[Sb(C6H4O7)(H2O)2]⁻(aq), roughly square pyramidal, singlet, ligand bound by 1 alcohol O and 2 carboxyl O; ligand, in any protonation state: citrate / B3LYP-D4/C-PCM with no outer waters / bond length from Sb to the ligand's alcohol O 2.003 Å / shortest Sb–ligand bond distance among the carboxyl O donors 2.135 Å / max r(Sb–O) for bound carboxyl O 2.186 Å / d_min(Sb–OH2) 2.452 Å / longest Sb–water bond distance 2.511 Å